{"compound": "CuCl (110) surface", "system": "ligand transfer Cl* + HI → I* + HCl, which hands I to a top Cu atom (originally bonded to 3 Cl), 1.60 nm² cell", "method": "r2SCAN+rVV10", "remark": "this method missed its lab check on barriers; a lower path may exist; includes a rearrangement after desorption; the whole slab distorted, so it may not be the real surface", "overall energy barrier, desorption included (largest energy rise from any state to any later state) [eV]": 0.24}
{"compound": "inward diffusion of B at the Si-terminated PtSi(011) surface", "system": "axes b < a < c, 1.3 B atoms/nm², from its most stable site up to 2.37 Å deep to that 2.37 to 4.73 Å deep", "method": "rev-vdW-DF2", "remark": "not checked against measurements; a host atom moved far off its site", "ZPE-uncorrected overall barrier [eV]": 1.30, "zero-point energy (ZPE) contribution to the activation barrier [eV]": -0.02, "pre-exponential factor k0 of the rate coefficient at 300 °C [s⁻¹]": 7.8e+12}
{"compound": "CaF2 (111) surface", "system": "ligand transfer F* + Hhfac → hfac* + HF, which hands hfac to a top Ca atom (originally bonded to 7 F), 1.52 nm² cell", "method": "r2SCAN+rVV10", "remark": "this method missed its lab check on barriers; a higher saddle may lie on the way; a lower path may exist; no saddle was found", "overall energy barrier, desorption included (largest energy rise from any state to any later state) [eV]": 1.05}
{"compound": "H out-diffusion at the Al-terminated θ-CuAl2(001) surface", "system": "1.4 H atoms/nm², from its most stable site up to 2.15 Å deep to that on the surface", "method": "rev-vdW-DF2", "remark": "not checked against measurements", "ZPE-uncorrected overall barrier [eV]": 0.37, "zero-point energy (ZPE) contribution to the activation barrier [eV]": -0.04}
{"compound": "H migration toward the surface in the Si/Ti-terminated C54-TiSi2(131) slab", "system": "axes a < b < c, 1.4 H atoms/nm², from its most stable site 2.15 to 4.3 Å deep to that up to 2.15 Å deep", "method": "RPBE on rescaled rev-vdW-DF2 geometries", "remark": "not checked against measurements", "ZPE-uncorrected overall barrier [eV]": 0.36}
{"compound": "outward diffusion of B at the Si-terminated ZrSi2(021) surface", "system": "axes c < a < b, 1.6 B atoms/nm², from its most stable site up to 2.58 Å deep to that on the surface", "method": "rev-vdW-DF2", "remark": "not checked against measurements; metastable, as a structure with a displaced host atom lies lower; the saddle leads to a state with a displaced host atom", "ZPE-uncorrected overall barrier [eV]": 0.39, "zero-point energy (ZPE) contribution to the activation barrier [eV]": -0.02, "pre-exponential factor k0 of the rate coefficient at 300 °C [s⁻¹]": 6.9e+12}
{"compound": "MgF2 (110) surface", "system": "ligand transfer F* + SiCl4 → Cl* + SiFCl3, which hands Cl to a top Mg atom (originally bonded to 5 F), 1.58 nm² cell", "method": "RPBE//r2SCAN+rVV10", "remark": "r2SCAN+rVV10 missed its lab check on barriers; a more strongly bound state lies off this path", "overall energy barrier, desorption included (largest energy rise from any state to any later state) [eV]": 1.05}
{"compound": "hydroxylated wurtzite ZnO (10-10) with terminal OH, bridging OH and H2O densities of 3.0, 3.0 and 3.0 nm⁻² respectively", "system": "reaction O-H* + Ti(OiPr)4 → O-Ti(OiPr)3* + iPrOH (first ligand exchange), 1.34 nm² cell", "method": "r2SCAN+rVV10", "remark": "this method missed its lab check on barriers; the path ends above the lowest product, and the step's own rise may be far lower", "overall activation energy, largest rise from any state to a later one, with desorption included [eV]": 1.59}
{"compound": "hydroxylated hexagonal La2O3(0001) with a surface OH concentration of 10.0 × 10¹⁴ cm⁻²", "system": "reaction O-H* + O-AlCl2* → (O)2AlCl* + HCl (later ligand exchange; following O-H* + AlCl3 → O-AlCl2* + HCl; the grafted Al is bonded to one O and one OH of the surface), 1.20 nm² cell", "method": "rev-vdW-DF2//r2SCAN+rVV10", "remark": "r2SCAN+rVV10 missed its lab check on barriers; the products lie above the transition state; the saddle covers only part of the step", "overall activation energy, largest rise from any state to a later one, with desorption included [eV]": 2.02}
{"compound": "migration of the H atom deeper into Al3Ti at its Al-terminated (110) surface", "system": "the most weakly bound atom of an adsorbed layer of 10.0 H atoms/nm² (7 per cell), with the others left on the surface, from its most stable site on the surface to that up to 2.15 Å deep", "method": "rev-vdW-DF2", "remark": "not checked against measurements", "ZPE-uncorrected overall barrier [eV]": 0.42, "zero-point energy (ZPE) contribution to the activation barrier [eV]": 0.01, "pre-exponential factor k0 of the rate coefficient at 300 °C [s⁻¹]": 8.2e+12}
{"compound": "inward diffusion of H at the ferromagnetic Ni(111) surface", "system": "the most weakly bound atom of an adsorbed layer of 10.5 H atoms/nm² (5 per cell), with the others left on the surface, from its most stable site up to 2.15 Å deep to that 2.15 to 4.3 Å deep", "method": "BEEF-vdW on rescaled rev-vdW-DF2 geometries", "remark": "not checked against measurements", "ZPE-uncorrected overall barrier [eV]": 0.47}
{"compound": "Ge(100)-(2×1), with one H on each dimer atom", "system": "etch step (*Ge)2(*GeH)Ge• + F2(g) → (*Ge)2(*GeH)GeF + F(g) (the dangling bond taking F from F2), 1.28 nm² cell", "method": "HSE06-D3(BJ)//r2SCAN+rVV10 with a ωB97M-V cluster correction", "remark": "r2SCAN+rVV10 missed its lab check on barriers; no saddle was found; other bonds change too; semilocal DFT tends to lower or remove radicals' barriers", "overall activation energy (maximum energy rise from any state to any later state, desorption included) [eV]": 3.30}
{"compound": "Si(100)-(2×1), with one F on each dimer atom", "system": "etch step (*Si)2(*SiF)Si• + SF4(g) → (*Si)2(*SiF)SiF + SF3(g) (the dangling bond taking F from SF4), 1.18 nm² cell", "method": "HSE06-D3(BJ)//r2SCAN+rVV10 with a CCSD(T) cluster correction", "remark": "this method missed its lab check on barriers; a structure isn't fully relaxed; semilocal DFT tends to lower or remove radicals' barriers", "overall activation energy (maximum energy rise from any state to any later state, desorption included) [eV]": 0.35}
{"compound": "otherwise clean InN(11-20)", "system": "reaction NH3(g) + C2H5* → NH2* + C2H6(g) (exchange with a surface group; the molecule's H atom bonds to the surface group's C atom, and the rest of the molecule stays on the surface) at a surface In atom, a neighbouring N bears H, 1.40 nm² cell", "method": "RPBE//r2SCAN+rVV10", "remark": "not checked against measurements; the barrier may be largely the molecule's release from another site; the path ends above the lowest product, and the step's own rise may be far lower", "overall activation energy, largest rise from any state to a later one, with desorption included [eV]": 1.72}
{"compound": "diffusion of subsurface F toward the Ru(10-10) surface", "system": "1.4 F atoms/nm², from its most stable site 2.15 to 4.3 Å deep to that up to 2.15 Å deep", "method": "rev-vdW-DF2", "remark": "not checked against measurements", "ZPE-uncorrected overall barrier [eV]": 0.90, "zero-point energy (ZPE) contribution to the activation barrier [eV]": -0.01, "pre-exponential factor k0 of the rate coefficient at 300 °C [s⁻¹]": 5.2e+12}
{"compound": "TiN (100) surface, no adsorbates", "system": "etch step *Ti + *NH2 + HBr(g) → *Ti-Br + NH3(g) (HBr turning NH2 into NH3; once the site has reacted with 2 HBr), 1.16 nm² cell", "method": "RPBE//r2SCAN+rVV10", "remark": "not checked against measurements; a barrierless path may exist; a higher saddle may lie on the way", "overall energy barrier, desorption included (largest energy rise from any state to any later state) [eV]": 0.49}
{"compound": "migration of the F atom deeper into NiAl at its Al-terminated (100) surface", "system": "the most weakly bound atom of an adsorbed layer of 10.6 F atoms/nm² (7 per cell), with the others left on the surface, from its most stable site on the surface to that up to 2.15 Å deep", "method": "r2SCAN+rVV10 on rescaled rev-vdW-DF2 geometries", "remark": "not checked against measurements; metastable, as a structure with a displaced host atom lies lower; a lower minimum on the outer side makes the barrier from there higher; the saddle leads to a state with a displaced host atom", "ZPE-uncorrected overall barrier [eV]": 2.14}
{"compound": "hydroxylated monoclinic ZrO2(-111), with 4.5 bridging OH per nm²", "system": "reaction (O)2Zr(NMe2)2* + H2O → (O)2Zr(NMe2)(OH)* + HNMe2 (co-reactant's ligand exchange; following O-H* + Zr(NMe2)4 → O-Zr(NMe2)3* + HNMe2 and then O-H* + O-Zr(NMe2)3* → (O)2Zr(NMe2)2* + HNMe2; the grafted Zr is bonded to four O of the surface), 1.33 nm² cell", "method": "rev-vdW-DF2//r2SCAN+rVV10", "remark": "r2SCAN+rVV10 missed its lab check on barriers; a higher saddle may lie on the way; the path ends above the lowest product, and the step's own rise may be far lower; the saddle covers only a later part of the step", "overall activation energy, largest rise from any state to a later one, with desorption included [eV]": 1.43}
{"compound": "hydroxylated α-Al2O3(1-102) slab with a terminal OH density of 4.1 nm⁻² and a bridging OH density of 4.1 nm⁻²", "system": "etch step *Al + *OH + HI(g) → *Al-I + H2O(g) (HI turning OH into H2O), 1.22 nm² cell", "method": "rev-vdW-DF2//r2SCAN+rVV10", "remark": "not checked against measurements; a better way to the gas may need less; no saddle was found", "overall activation energy (maximum energy rise from any state to any later state, desorption included) [eV]": 1.33}